Simulation summary

formula	space group	case	method	remark	result
Ni in place of one Al atom in the top plane of the Al-terminated NiAl(100) surface	-	-	r²SCAN+rVV10 on rescaled rev-vdW-DF2 geometries	the same calculation in rev-vdW-DF2 missed its lab check on pure metals	segregation energy E_seg with respect to the same type of site at a depth of 5.7 Å (negative if this site is favoured) -0.88 eV
a-InGaO (In:Ga = 1:1)	-	O atom (bonded to 3 In; 3.34 Å from the defect) at an O vacancy holding one H (charge -1; as H on metal; the missing O was bonded to 2 In and 1 Ga; nearest metals Ga at 1.9 Å, In at 2.3 Å, In at 2.5 Å, In at 3.6 Å and Ga at 3.7 Å)	LAK on r²SCAN geometries	such values missed their lab check; a learned potential made the glass; it may ionize in a larger cell; metals trap two of the electrons, and in HSE06 such forms are almost never as stable as charge +1	¹⁷O C_Q 5.34 MHz
ordered Hf0.5Zr0.5O2	Pc, #7	complex formed by an Al atom occupying a Hf lattice site and a La atom occupying a Hf lattice site (AlHf–LaHf), polar orthorhombic phase, Hf and Zr in alternate (001) planes, charge -1, spin 1/2, about C1 symmetry, nucleus: O with 2 Hf at 2.05 to 2.13 Å and 1 Zr at 2.17 Å, 4.86 Å from the atom with the most spin	PBEsol on HSE06 geometries	this charge is never the stable one	a_iso(¹⁷O) -3.30 MHz; A_dip(¹⁷O) (A∥ = A_iso + 2A_dip) -5.97 MHz; ¹⁷O quadrupolar coupling constant CQ 0.83 MHz; Voronoi spin population of the atom 0.037 electrons
4H-silicon carbide	-	complex formed by a Mg atom occupying a Si lattice site and O at an interstitial site (Mg_Si–O_i), ground-state structure at each charge state q	HSE06 hybrid DFT	not checked against measurements	minimum principal component of the elastic dipole tensor for q = 0 (positive = expansive) 14.1 eV; intermediate eigenvalue of the elastic dipole tensor in charge state 0 (positive for lattice expansion) 18.7 eV; highest principal component of the elastic dipole tensor, P_max (charge state 0, positive for expansion of the host) 36.1 eV
alpha-quartz silica	P3221, #154	complex formed by a Zr atom occupying a Si lattice site and a Zr atom occupying a Si lattice site (ZrSi–ZrSi), net spin moment: 0 μB for charge 0, 1 μB for charge -1, metastable defect configuration for charge -1	HSE06 hybrid DFT	the same atoms are lower as another defect; the pair isn't bound at some charges; such values missed their lab check	Franck–Condon energy EFC in final charge state 0, from the ground-state geometry of initial charge state -1 1.40 eV
clean InP(111)A-(2×2) surface	-	reaction PH2C(CH3)3(g) → PHC(CH3)3* + H* (dissociative adsorption; PHC(CH3)3 goes to the In atom and H to the P atom) at two bonded surface atoms (bare In and bare P), in-plane supercell area 1.80 nm²	r²SCAN+rVV10	-	interatomic distance of the newly created P-In bond in the reaction product 2.54 angstrom; interatomic distance of the newly created H-P bond in the reaction product 1.42 angstrom
amorphous MgSiO3 network	-	one N2 molecule, at one cell's bottleneck, in a ring of 3 Mg, 3 Si and 6 O atoms, centred 1.86 Å from the nearest atom of the undisturbed glass, closest contact N to O 2.41 Å	r²SCAN on r²SCAN+rVV10 geometries	not checked against measurements; a learned potential made the glass; bonds of the glass change; one of the path's saddles is unconfirmed, so the barrier may be too low; a lower path may be missing	permeation activation energy EP (maximum along the most favorable pathway through the glass, measured from the free gas) 3.84 eV; migration barrier from the lowest-energy site to the highest saddle point on the most favorable path through the glass 3.27 eV
monoclinic ZrO2	P21/c	Mg on Zr's site next to a vacancy of O, charge +1, spin 1/2, on the O site with 3 Zr at a mean 2.09 Å, about C1 symmetry, nucleus: Mg with 6 O at 2.06 to 2.19 Å, part of the defect, 2.19 Å from the atom with the most spin	DD-PBE0 on HSE06 geometries	this charge is never the stable one	²⁵Mg NQCC -8.40 MHz; Voronoi spin population of the atom -0.003 electrons